{"formula": "CH3C(O)NCH2/Ru(10-15)", "xc": "rev-vdW-DF2", "minimum adsorbate–surface C–Ru distance [Å]": 2.24, "minimum adsorbate–surface N–Ru distance [Å]": 1.94, "minimum adsorbate–surface O–Ru distance [Å]": 2.09, "maximum C-N bond length within the adsorbate [Å]": 1.44, "intramolecular C–C bond length of the adsorbed species [Å]": 1.50, "intramolecular C–O bond length of the adsorbed species [Å]": 1.29}